{"compound": "bismuth telluroiodide", "space_group": "C2/m", "method": "r²SCAN+D3(BJ)", "atomic volume [Å³ per atom]": 38}
{"compound": "Na2ScInI6", "space_group": "R3", "method": "LDA", "calculated minimum direct band gap [eV]": 1.564}
{"compound": "MgSr2Al7", "space_group": "P-4m2", "method": "PET-OMat-S (machine-learned potential)", "remark": "without LO-TO splitting", "highest phonon wavenumber at q = 0 (without LO–TO splitting) [1/cm]": 348}
{"compound": "Ga5N4As", "space_group": "Imm2", "system": "in the Al5N4As lattice", "method": "HSE06", "calculated energy gap [eV]": 0.0}